Computed values

Compound; System; Functional; Remark; Result
AbA–BcB–CaC–BcB–AbA–BcB-stacked 6-layer MoS2 slab; stacking order: bottom → top, anions: uppercase; DFT-LDA; not checked against measurements; "in-plane lattice parameter a constrained to the monolayer value 3.120 Å; potential step ΔV (upper minus lower vacuum) -85.4 mV; 2D polarization Pz (+z upward, normal to the layers) -0.756 pC/m"
bilayer of H-WSeTe (Se-W-Te from the bottom) on H-WSeTe (Te-W-Se from the bottom) sliding from AbA BaB to AbA CbC stacking; stacking order: bottom → top, anions: uppercase; optB86b-vdW; not checked against measurements; in-plane lattice parameter a constrained to the monolayer value 3.410 Å
bilayer of MoSiGeN4 (N-Si-N-Mo-N-Ge-N from the bottom) on MoSiGeN4 (N-Ge-N-Mo-N-Si-N from the bottom) sliding from AbBcBbA BaAcAaB to AbBcBbA CbBaBbC stacking; stacking order: bottom → top, anions: uppercase; DFT-LDA; not checked against measurements; "in-plane lattice parameter a constrained to the monolayer value 2.927 Å; sliding barrier (out of AbBcBbA BaAcAaB stacking) 50.48 meV per unit cell; sliding barrier per area (out of AbBcBbA BaAcAaB stacking) 6.802 meV/Å²; sliding barrier (out of AbBcBbA CbBaBbC stacking) 0.20 meV per unit cell; peak interlayer shear stress (out of AbBcBbA BaAcAaB stacking) 1406 MPa"
0°-aligned GaSe bilayer with one layer shifting laterally from AbbA BccB to AbbA CaaC registry; layers pressed together at 8 GPa, registry given from bottom to top, anions as capital letters; optB86b-vdW; not checked against measurements; "in-plane lattice parameter a constrained to the monolayer value 3.773 Å; change in the electrostatic potential step (top vacuum minus bottom vacuum) 123.7 mV; switchable P_2D (half the absolute change in vertical dipole per area) 0.548 pC/m; 2D elastic stiffness constant C11 of the monolayer 73.6 N/m; 2D elastic stiffness constant C12 of the monolayer 16.7 N/m"
bilayer of GaSe-type GaInS2 (S-In-Ga-S from the bottom) on SnSe2 sliding from AbC AbbA to AbC BccB stacking; stacking listed bottom to top, anions in uppercase, layers strained to a common in-plane lattice constant; optB86b-vdW; not checked against measurements; "a-axis lattice constant 3.774 Å; change in the electrostatic potential step (top vacuum minus bottom vacuum) 4.6 mV; switchable P_2D (half the absolute change in vertical dipole per area) 0.021 pC/m"
bilayer of WSSe (Se-W-S from the bottom) on WSSe (S-W-Se from the bottom) sliding from AbA BcB to AbA CaC stacking; +4% equibiaxial strain, bottom-up stacking notation, uppercase anions; DFT-LDA; not checked against measurements; "lattice const. (fixed to the 1L value at this strain) 3.319 Å; change in the electrostatic potential step (top vacuum minus bottom vacuum) 140.2 mV; switchable P_2D (half the absolute change in vertical dipole per area) 0.621 pC/m; sliding activation barrier Ea 19.83 meV per unit cell; activation energy per unit area for layer sliding 2.079 meV/Å^2; peak shear stress between the layers 555 MPa"
bilayer of MoSSe (Se-Mo-S from the bottom) on MoSSe (S-Mo-Se from the bottom) sliding from AbA BcB to AbA CaC stacking; layers pressed together at 1 GPa, registry given from bottom to top, anions as capital letters; rev-vdW-DF2; not checked against measurements; "in-plane lattice parameter a constrained to the monolayer value 3.228 Å; change in the electrostatic potential step (top vacuum minus bottom vacuum) 103.2 mV; switchable P_2D (half the absolute change in vertical dipole per area) 0.457 pC/m; 2D elastic stiffness constant C11 of the monolayer 126.2 N/m; 2D elastic stiffness constant C12 of the monolayer 28.2 N/m"
bilayer of MoSiGeN4 (N-Ge-N-Mo-N-Si-N from the bottom) on WSi2N4 sliding from AbBcBbA BcCaCcB to AbBcBbA CaAbAaC stacking; stacking listed bottom to top, anions in uppercase, layers strained to a common in-plane lattice constant; rev-vdW-DF2; not checked against measurements; "a-axis lattice constant 2.931 Å; change in the electrostatic potential step (top vacuum minus bottom vacuum) -218.3 mV; switchable P_2D (half the absolute change in vertical dipole per area) 0.966 pC/m; peak interlayer shear stress (out of AbBcBbA BcCaCcB stacking) 546 MPa"
a bilayer of GaSe-type GaInSe2 (Se-In-Ga-Se from the bottom) on SnSe2 sliding from AbC AccA to AbC BaaB stacking; sites lettered from the bottom, anions in capitals, strained to a common lattice; optB86b-vdW; not checked against measurements; "a-axis lattice constant 3.862 Å; change in the electrostatic potential step (top vacuum minus bottom vacuum) -72.3 mV; switchable P_2D (half the absolute change in vertical dipole per area) 0.320 pC/m"
0°-aligned GaS bilayer with one layer shifting laterally from AbbA BccB to AbbA CaaC registry; layers pressed together at 8 GPa, registry given from bottom to top, anions as capital letters; DFT-LDA; not checked against measurements; "in-plane lattice parameter a constrained to the monolayer value 3.532 Å; change in the electrostatic potential step (top vacuum minus bottom vacuum) 121.7 mV; switchable P_2D (half the absolute change in vertical dipole per area) 0.539 pC/m; sliding activation barrier Ea 76.33 meV per unit cell; activation energy per unit area for layer sliding 7.065 meV/Å^2; peak shear stress between the layers 1730 MPa"
single-layer AlInSeTe2 with the α-In2Se3 structure, layer sequence Te–Al–Se–In–Te from the bottom; relaxed from a polar starting structure with the fourfold-coordinated metal at the bottom and the sixfold-coordinated one on top; DFT-LDA; not checked against measurements; "a-axis lattice constant 4.114 Å; thickness d (outermost atomic plane to outermost atomic plane) 6.65 Å; z of the middle anion minus the mean metal z 0.343 Å; 2D polarization Pz (+z upward, normal to the layers) -9.59 pC/m; electrostatic potential offset of the upper vacuum from the lower vacuum -1.083 V"
antiparallel bilayer of boron phosphide sliding from Ab Ba to Ab Cb stacking; stacking order: bottom → top, anions: uppercase; rev-vdW-DF2; not checked against measurements; in-plane lattice parameter a constrained to the monolayer value 3.210 Å